DFT results

We ran HSE on Ga-site Cd neighboring Ga-site Mg in cubic gallium monophosphide (charge -1, spin 1/2, about Cs symmetry, nucleus: P with 4 Ga at 2.36 to 2.37 Å, 7.72 Å from the atom with the most spin) (remark: the isotropic part lacks core polarization) and found that its isotropic ³¹P hyperfine coupling a is 16.2 MHz and its axial ³¹P hyperfine coupling b (A∥ = a + 2b) is 13.0 MHz.
We ran r²SCAN on HSE06 geometries on P-site C neighboring antisite P on the In sublattice in zinc-blende indium monophosphide (charge 0, spin 1/2, about Cs symmetry, nucleus: P with 1 P at 2.37 Å and 3 In at 2.60 to 2.67 Å, 3.8 Å from the atom with the most spin, mean of 2 alike) (remark: the isotropic part lacks core polarization) and found that its isotropic ³¹P hyperfine coupling a is 190 MHz and its axial ³¹P hyperfine coupling b (A∥ = a + 2b) is 19.6 MHz.